Compound	Space group	System	Method	Remark	Surface energy [J/m²]
Ca3Pd2Sn3	C2/m	(010) surface, 9.2 Å film	BEEF-vdW	doubtful: it includes the strain energy of another functional's geometry	0.9